compound; system; method; remark; +2/+1 CTL relative to the InP VBM [eV]; +1/0 CTL relative to the InP VBM [eV]; 0/-1 CTL relative to the InP VBM [eV]; -1/-2 CTL relative to the InP VBM [eV]
indium on the phosphorus site near the Al₂O₃/indium-terminated InP(001) interface; 7.8 Å into the InP from interface 2, the lower cation-terminated (001) face of InP against Al2O3, at a site bonded to 4 In; TASK; "one site in one model; the same calculation in HSE06 missed its lab check"; 0.15; 0.48; 0.91; 1.32